[r2SCAN] RhAsSe (P213): heat capacity per unit mass at constant volume and 298 K = 0.268 J/g·K